Calculated properties

V2N (space group P-31m), Li migration by the vacancy mechanism, on V's site, paired with a vacancy of V by PBEsol on r2SCAN geometries (remark: not checked against measurements; a structure wasn't relaxed in its final electronic state) -> solute–vacancy binding enthalpy at 0 K (positive when the pair is bound) 0.47 eV
Au (space group Fm-3m), vacancy-assisted Ti migration, on Au's site, paired with a vacancy of Au by DFT (r2SCAN) (remark: not checked against measurements) -> solute–vacancy binding enthalpy at 0 K (positive when the pair is bound) 0.04 eV
Pd2Si (space group P-62m), Bi migration by the vacancy mechanism, on Pd's site, paired with a vacancy of Pd by PBEsol on r2SCAN geometries (remark: not checked against measurements; the host rearranges differently round the pair and the lone vacancy) -> solute–vacancy binding enthalpy at 0 K (positive when the pair is bound) 0.54 eV
AlIr (space group Pm-3m), vacancy-assisted Ge migration, on Al's site, paired with a vacancy of Al by RPBE on r2SCAN geometries (remark: not checked against measurements) -> solute–vacancy binding enthalpy at 0 K (positive when the pair is bound) 0.37 eV
TaSi2 (space group P6222), Zr migration by the vacancy mechanism, on Ta's site, paired with a vacancy of Ta by DFT (r2SCAN) (remark: not checked against measurements) -> solute–vacancy binding enthalpy at 0 K (positive when the pair is bound) 0.12 eV
ZrSi2 (space group Cmcm), vacancy-assisted W migration, on Zr's site, paired with a vacancy of Zr, axes c < a < b by optB86b-vdW on r2SCAN geometries (remark: not checked against measurements) -> solute–vacancy binding enthalpy at 0 K (positive when the pair is bound) 0.41 eV
Al2Pt (space group Fm-3m), vacancy-assisted Co migration, on Al's site, paired with a vacancy of Al by DFT (r2SCAN) (remark: not checked against measurements) -> solute–vacancy binding enthalpy at 0 K (positive when the pair is bound) 0.13 eV
MoSi2 (space group I4/mmm), vacancy-assisted Co migration, on Si's site, paired with a vacancy of Si by optB86b-vdW on r2SCAN geometries (remark: not checked against measurements; may not be converged with the cell's size; a lower resting form in this method isn't counted) -> solute–vacancy binding enthalpy at 0 K (positive when the pair is bound) -0.02 eV